First-principles data

HSE03 gives a Zr₄TiN₅(110) slab [I4/m] (slab thickness = 15.1 Å) (remark: doubtful: it includes the strain energy of another functional's geometry) a surface energy γ of 2.28 J/m2. PBEsol gives the point defect V_La× (next to 3 As, 3 Ge and 8 La) in La₁₀Ge₃As₃ [P31m] (48-atom supercell, elemental reference states) a ΔEf of 1.37 eV.